Computed values

Compound; Case; Theory; Remark; Result
subsurface interstitial Cl under the Rh(110) surface; 1.6 Cl atoms/nm², most stable site 2.15 to 4.3 Å deep; rev-vdW-DF2; "this method missed its lab check on pure metals; metastable, as a structure with a displaced host atom lies over 1 eV lower"; "ΔE_abs(Cl) vs. HCl(g) − ½ H2(g) (< 0 exothermic) 6.19 eV; energy difference ΔE with respect to Cl at the surface adsorption site 7.62 eV"
subsurface interstitial H under the ferromagnetic Ni(100) surface; 1.8 H atoms/nm², most stable site up to 2.15 Å deep; RPBE on rescaled rev-vdW-DF2 geometries; the same calculation in rev-vdW-DF2 missed its lab check on pure metals; "E_abs(H) vs. ½ H2(g) (exothermic if < 0) 0.32 eV; energy difference ΔE with respect to H at the surface adsorption site 0.66 eV"
interstitial H beneath the N-terminated (10-11) surface of ε-TaN; H coverage of 1.2 atoms/nm², most favorable site at most 2.15 Å beneath the surface; rev-vdW-DF2; this method missed its lab check on pure metals; "E_abs(H) vs. ½ H2(g) (exothermic if < 0) 0.36 eV; energy difference ΔE with respect to H at the surface adsorption site 1.32 eV"
interstitial oxygen impurity just beneath the (10-11) face of ruthenium; O coverage of 1.5 atoms/nm², most favorable site at most 2.15 Å beneath the surface; BEEF-vdW on rescaled rev-vdW-DF2 geometries; the same calculation in rev-vdW-DF2 missed its lab check on pure metals; "O absorption energy relative to H2O(g) − H2(g) (negative if exothermic) 2.62 eV; energy difference ΔE with respect to O at the surface adsorption site 3.09 eV"